a Zn vacancy with added 2 H near the interface of amorphous HfO2 on amorphous InGaZn4O7 (2.2 Å into the amorphous InGaZn4O7 from interface 1) was studied in r2SCAN (remark: one site in one model; includes a wider rearrangement of the stack; not checked against measurements), where its binding energy of 2 H atoms relative to separate interstitials 5.8 Å into amorphous InGaZn₄O₇ (positive if bound), Fermi level in the middle of the amorphous InGaZn₄O₇ band gap equals 1.69 eV and its binding energy of 2 H atoms relative to separate interstitials 5.8 Å into amorphous InGaZn₄O₇ (positive if bound), Fermi level at the amorphous InGaZn₄O₇ conduction-band edge equals 1.69 eV.